First-principles data

CuNa2P [Cmcm]; r2SCAN; bulk elastic modulus 38 GPa
C2GdRu6Sn [Fm-3m]; r2SCAN; bulk elastic modulus 247 GPa
Y2TcOs3 [P63/mmc]; r2SCAN; bulk elastic modulus 212 GPa
Mg3Y2Zn3 [R3m]; r2SCAN; bulk elastic modulus 58 GPa
NiAs-type VP [P63/mmc]; PBE; bulk elastic modulus 170 GPa
SbTi3 [I4/mcm]; PBE; bulk elastic modulus 109 GPa
AlB2-type NbB2 [P6/mmm], no spin; r2SCAN; bulk elastic modulus 297 GPa
B3LaO6 [P63], nonmagnetic calculation; PBE; bulk elastic modulus 124 GPa
ClLa [R-3m]; r2SCAN; bulk elastic modulus 17 GPa
Au7Pd2Sc3 [P4/mmm], nonmagnetic calculation; r2SCAN; bulk elastic modulus 138 GPa
yttrium iron garnet (Fe5O12Y3); r2SCAN+U; bulk elastic modulus 165 GPa; vs expt.: bulk modulus 161.5 GPa (garnet, single crystal, 296 K, from single-crystal stiffnesses)
B2MnV3 [Amm2]; r2SCAN; bulk elastic modulus 156 GPa